Computed values

the reaction TiCl2* + H* → TiCl* + HCl* on Al-terminated γ-TiAl(110) was studied in rev-vdW-DF2, where its Ti-Cl bond length in the transition state (breaking bond) equals 4.01 angstrom, its TS Cl···H distance (bond formation) equals 1.31 angstrom, its absolute value of the transition-state imaginary frequency, frozen slab equals 22 cm^-1, its transition-state net Bader charge of the adsorbate equals -0.05 e and its ZPE(TS) − ZPE(reactant state) equals -0.02 eV.